When a Ga dangling bond (backed by two As and one O) with added SH near the interface of Al2O3 on cation-terminated In0.5Ga0.5As(001) (0.3 Å into the In0.5Ga0.5As from interface 2, the lower cation-terminated (001) face of In0.5Ga0.5As against Al2O3) is calculated with hybrid DFT (HSE06) (remark: one site in one model; shallow levels aren't counted; a lower structure may be missing; the passivant also bonds to other atoms), the stable charge across the gap of In0.5Ga0.5As is 0.00 e.

We ran DFT (r2SCAN) on a near-interface V_As in a pseudomorphic In0.5Al0.5As/In0.5Ga0.5As(001) heterostructure (0.7 Å into the In0.5Ga0.5As from interface 1, at a site bonded to 1 Al + 1 Ga + 2 In) (remark: one site in one model; shallow levels aren't counted) and found that its stable charge across the gap of In0.5Ga0.5As is 1 e.

When an interstitial H atom near the interface of In0.5Ga0.5As strained in-plane to InP(001) (7.0 Å into the InP from interface 1, bonded to 1 P at charge +1, bonded to 1 In at charge -1) is calculated with hybrid DFT (HSE06) (remark: one site in one model; shallow levels aren't counted; its depth differs with its charge), the stable charge across the gap of In0.5Ga0.5As is 1 e.